{"compound": "Mn2Fe5", "space_group": "R-3m", "method": "GGA-PBE", "remark": "doubtful", "formation energy per atom [eV/atom]": 0.13}